We ran optB88-vdW on Al₂Ga₂InN₆Y in Cm, No. 8 (remark: doubtful: the cell and its end members may not have kept one structure) and found that its mixing energy relative to GaInAlN₃ and GaYAlN₃ in the C2/m structure is -2.134 meV/atom.